Q: What does transition-state theory on HSE06-D3(BJ)//r2SCAN+rVV10 give for the reaction O-[C4H12NSi]* + Hf(NEtMe)4 → O-Hf(NEtMe)3* + [C4H12NSi]NEtMe (Hf(NEtMe)4 = tetrakis(ethylmethylamido)hafnium) at a full inhibitor layer of bis(dimethylamino)dimethylsilane (bound by SiMe2(NMe2)2 + H* → SiC4H12N* + C2H7N; 2.1 per nm²), less one molecule per cell, on a-SiO$_2$ with an OH site density of 4.1 sites/nm² (1.45 nm² cell, gas at 10 Pa) (remark: not checked against measurements; one patch of a glass that a learned potential made; the reference layer relaxed to a lower form; the slab has a lower form; with estimated vibrations)?
A: The log10(k/s⁻¹) from the adsorbed state at 250 °C is -8.0.

Q: What does r2SCAN+rVV10//rev-vdW-DF2 give for the reaction Al(CH3)3Cl* → Al(CH3)2Cl* + CH3* on W(110) (remark: this method puts whole depositions too far uphill; a bond is so stretched that an adsorbate may be little more than its pieces)?
A: The Δ$_r$E for separately adsorbed species is -0.30 eV.

Q: What does B2GP-PLYP-D3(BJ)//ωB97X-D3(BJ) give for the gas-phase ion-pair formation e⁻ + Hguan → (CH3)2NC(NH)NCH(CH3)2⁻ + iPr⁺ + e⁻ (parent molecule: N,N'-diisopropyl-N'',N''-dimethylguanidine) (remark: not checked against measurements)?
A: The thermodynamic energy threshold E$_{thr}$ at 0 K is 8.54 eV.

Q: What does r2SCAN+rVV10 give for a polar o-phase (Pca21) Hf$_{0.5}$Zr$_{0.5}$O$_2$ (101) film with 10 layers of metal ions and vacuum on both sides (polar axis c, Hf and Zr in alternate planes, bare) (remark: not checked against measurements)?
A: The layer-averaged cation Bader charge (cation layer 1, numbered from the positive face of the polarisation) is 2.57 e, the layer-averaged cation Bader charge (cation layer 2, numbered from the positive face of the polarisation) is 2.65 e, the layer-averaged cation Bader charge (cation layer 3, numbered from the positive face of the polarisation) is 2.67 e, the layer-averaged cation Bader charge (cation layer 4, numbered from the positive face of the polarisation) is 2.67 e, the layer-averaged cation Bader charge (cation layer 5, numbered from the positive face of the polarisation) is 2.67 e and the layer-averaged cation Bader charge (cation layer 6, numbered from the positive face of the polarisation) is 2.67 e.